Crystal	Space group	Case	Method	Remark	Result	experimental value
AsBiGa₂	I4̄2d	(1 1 0)-oriented surface, 14.9 Å thick film	r2SCAN	-	surface energy γ 0.53 J m⁻²	-
Po₃Se	Im3̄m	-	RPA@r²SCAN	-	ΔHf 0.08 eV per atom	-
HfGeO₄ (hafnium germanate)	P4̄2₁m	(1 0 0)-oriented surface, 9.2 Å thick film	HSE06	-	surface energy γ 1.01 J m⁻²	-
B20 nickel monosilicide	P2₁3	-	r2SCAN	-	mean density of states in a window of roughly ±0.4 eV centred on EF 0.321 states/eV per atom	-
CdS₃TeZn₃	Cm	(0 1 0)-oriented surface, 4.0 Å thick film	PBEsol	-	conduction band minimum below the vacuum level 3.22 eV	-
C₅Hf₂NbTi₂	R3̄m	neutral missing titanium atom (VTi), relative to the pure elements, supercell of 40 atoms	HSE06	doubtful: it includes the strain energy of another functional's geometry	formation energy E_f 9.12 eV	-
Co₂IrNi	P6̄m2	(112̄0)-oriented surface, 7.8 Å thick film	LDA	-	mean density of states in a window of roughly ±0.2 eV centred on EF 1.693 states/eV per atom; spin polarization near the Fermi level -47.22 %; largest local spin magnetic moment μ_spin 1.887 μB	-
Hf₄N₄Zr	I4/m	tungsten dopant on a hafnium site (WHf), 1 out of 16	PET-MAD-S 1.6 (machine-learned potential)	-	substitution energy 3.08 eV	-
Hf2IrPd	Cmcm	(001) surface, 8.6 Å film	PBEsol	-	work function Φ 4.19 eV	-
Ag₄Mg₂Sr	I4/mmm	(1 0 0)-oriented surface, 7.2 Å thick film	r2SCAN	-	surface energy γ 0.95 J m⁻²	-
Cu₄SnSr	F4̄3m	iron dopant on a copper site (FeCu), 1 out of 16	PBEsol	-	substitution energy 1.20 eV	-
Zn2Ge3O8	C2/m	(100) surface, 14.4 Å film	PBEsol	-	surface energy γ 0.48 J m⁻²	-
MoN₂Ta₃	P3m1	phosphorus dopant on a nitrogen site (PN) (next to 6 Ta), 1 out of 8	AM05	doubtful: the cell may not be fully relaxed	mean density of states in a window of roughly ±0.4 eV centred on EF 0.556 states/eV per atom	-
Cs₃H₅Mg	I4/mcm	silver dopant on a magnesium site (AgMg), 1 out of 4	r2SCAN	doubtful: it includes the strain energy of another functional's geometry	substitution energy 2.71 eV	-
Zr3NbCu2	P4/mmm	W substituting for Nb, 1 in 4	PBEsol	-	mean density of states in a window of roughly ±0.4 eV centred on EF 1.094 states/eV per atom	-
AuSb₂Sn₄	C2/m	(1 1 0)-oriented surface, 7.9 Å thick film	v2-sregTM	-	mean density of states in a window of roughly ±0.2 eV centred on EF 0.339 states/eV per atom	-
α-SnS	Pnma	Ir substituting for Sn, 1 in 16	BLYP	-	net μ_spin per cell 1 μB; largest local spin magnetic moment μ_spin 0.499 μB	-
NbScSi	P4/nmm	(1 0 0)-oriented surface, 9.6 Å thick film	r²SCAN+rVV10	-	computed Eg 0.00 eV	-
Mg2Ge2PSb2As	C2	-	mTASK	doubtful	effective mass of electrons 0.35 m_e	-
Ge₃IrLa₂	P6/mmm	potassium dopant on a lanthanum site (KLa) (next to 12 Ge), 1 out of 8	r2SCAN	-	substitution energy 2.56 eV	-
PtAu	Cmmm	(100) surface, 6.9 Å film	PBEsol	-	surface energy γ 2.08 J m⁻²	-
S₆Sn₅	C2/m	(0 1 0)-oriented surface, 11.2 Å thick film	PBEsol	-	surface energy γ 0.48 J m⁻²	-
TlMnCl₃ (thallium manganese trichloride)	Pnma	-	HSE06	-	V/N 26.3 Å³ per atom	-
V₅S₈ (pentavanadium octasulfide)	C2/m	chromium dopant on a vanadium site (Cr_{V}) (site 3 of 3), 1 out of 10	PBEsol	-	mean density of states in a window of roughly ±0.4 eV centred on EF 0.648 states/eV per atom; spin polarization near the Fermi level 16.05 %; net μ_spin per cell 4.239 μB; largest local spin magnetic moment μ_spin 1.674 μB	-
PtRh₂Ru	P4mm	-	MACE-MPA-0 (machine-learned potential)	without LO-TO splitting	highest Γ-point phonon frequency 194 1/cm	-
Al₃As₃BiIn	Cm	-	HSE06	-	computed Eg 0.40 eV	-
NaNbO3	R3c	-	PBEsol	-	static dielectric constant ε0 50.9	NaNbO3 (Pbcm): static permittivity = 209 (approximate value)
Al₅InP₄Sb₂	P3m1	tin dopant on an aluminum site (SnAl) (site 1 of 5), 1 out of 15	PBEsol	-	substitution energy 1.43 eV	-
AlAu	I4/mcm	(1 0 1)-oriented surface, 10.5 Å thick film	MVS	-	mean density of states in a window of roughly ±0.2 eV centred on EF 0.312 states/eV per atom	-
Au₂BiIn₂	Cmc2₁	(1 0 0)-oriented surface, 8.6 Å thick film	HISS	-	work function Φ 4.34 eV	-
AsSe₂	-	neutral missing selenium atom (VSe) (next to 1 As) in a sheet, supercell of 30 atoms, under selenium-rich conditions	HSE06	doubtful: it includes the strain energy of another functional's geometry	formation energy E_f 0.72 eV	-
Ag₂Au₅Pd₂	-	(001) slab, slab thickness of about 8 Å, surface indexed in the ordered cell	HSE06	doubtful	mean density of states in a window of roughly ±0.2 eV centred on EF 0.183 states/eV per atom	-